First-principles data

According to PBE, Co₂FeTe₄ (No. 12) (at 10 GPa) has a density of states within about 0.2 eV of the Fermi level of 0.646 states/eV per atom, a spin polarisation near the Fermi level of -0.37 % and a largest spin moment on one atom of 0.498 μB. According to SCAN, In₆Ni₄Rb (No. 187) (constrained to the RbAu₄In₆ lattice) has a density of states within about 0.4 eV of the Fermi level of 0.645 states/eV per atom. According to PBE, ordered Sn₀.₅Si₀.₅O₂ (No. 65) has a shear modulus (Hill average) of 124.4 GPa and a Young's modulus (Hill average) of 311.8 GPa. At the PET-OMat-S (machine-learned potential) level, Li₁₆N₈Nb₂O (No. 148) ((112̄0) in-plane biaxial strain of -0.75%) shows an energy relative to the unstrained cell of 0.576 meV/atom and a mean in-plane stress, positive in tension of -1.296 GPa. According to PBEsol, SnZnO2 (Cm) (at 12 GPa) has a calculated smallest direct gap of 1.312 eV. At the PBEsol level, Mn₃NPt (No. 166) ((101̄0) in-plane biaxial strain of +1%) shows a magnetic moment of 0.0 μB per atom. At the MACE-MPA-0 (machine-learned potential) level, ordered Zr₀.₅Ti₄.₅Ge₃ (No. 38) (at 6 GPa) shows a volume of 16 Å³ per atom. According to PBE, BiLi₂NbO₆ (No. 146) has an electron effective mass of 0.66 electron masses.